First-principles data

sapphire (aluminum(III) oxide), palladium in an interstitial position by DD-RSH-CAM => distance from the Pd atom to its nearest neighbour, O (charge +2) 2.07 Å, distance from the Pd atom to its nearest neighbour, O (charge +1) 2.07 Å, distance from the Pd atom to its nearest neighbour, O (charge 0) 2.04 Å, distance from the Pd atom to its nearest neighbour, Al (charge -2) 2.18 Å
B4 zinc monoxide, palladium in an interstitial position by HSE => distance from the Pd atom to its nearest neighbour, O (charge +2) 2.10 Å, distance from the Pd atom to its nearest neighbour, O (charge +1) 1.98 Å, distance from the Pd atom to its nearest neighbour, O (charge 0) 2.00 Å
tetragonal hafnium(IV) oxide, palladium substitutional on hafnium by HSE (remark: this charge state isn't settled) => distance from the Pd atom to its nearest neighbour, O (charge +4) 1.92 Å, displacement of the Pd atom from the lattice site (charge +4) 0.34 Å, distance from the Pd atom to its nearest neighbour, O (charge +3) 1.93 Å, displacement of the Pd atom from the lattice site (charge +3) 0.28 Å, distance from the Pd atom to its nearest neighbour, O (charge 0) 1.97 Å, displacement of the Pd atom from the lattice site (charge 0) 0.42 Å
monoclinic gallium sesquioxide, palladium substitutional on gallium, on the 4i site with 6 O neighbours at a mean 2.00 Å by DD-RSH-CAM (remark: this charge state isn't settled) => distance from the Pd atom to its nearest neighbour, O (charge +1) 1.97 Å, displacement of the Pd atom from the lattice site (charge +1) 0.08 Å, distance from the Pd atom to its nearest neighbour, O (charge 0) 1.96 Å, displacement of the Pd atom from the lattice site (charge 0) 0.06 Å, distance from the Pd atom to its nearest neighbour, O (charge -1) 2.12 Å, displacement of the Pd atom from the lattice site (charge -1) 0.02 Å
ZrO2 in P42/nmc, Pd on Zr's site by DD-RSH-CAM => distance from the Pd atom to its nearest neighbour, O (charge -4) 2.01 Å, displacement of the Pd atom from the lattice site (charge -4) 1.15 Å
rutile SnO2 in P42/mnm, Pd on Sn's site by HSE => distance from the Pd atom to its nearest neighbour, O (charge +1) 1.92 Å, displacement of the Pd atom from the lattice site (charge +1) 0.00 Å, distance from the Pd atom to its nearest neighbour, O (charge 0) 2.01 Å, displacement of the Pd atom from the lattice site (charge 0) 0.00 Å, distance from the Pd atom to its nearest neighbour, O (charge -1) 2.03 Å, displacement of the Pd atom from the lattice site (charge -1) 0.00 Å
hexagonal lanthanum sesquioxide in P$\bar{3}$m1, palladium substitutional on lanthanum by r²SCAN (remark: this charge state isn't settled) => distance from the Pd atom to its nearest neighbour, O (charge +3) 1.93 Å, displacement of the Pd atom from the lattice site (charge +3) 0.67 Å